Simulation summary

Ta2SeS3 (space group P3m1, no. 156) by LDA (remark: doubtful: it includes the strain energy of another functional's geometry) => energy of mixing from TaSe2 and TaS2 in the P-3m1 structure 3.598 meV/atom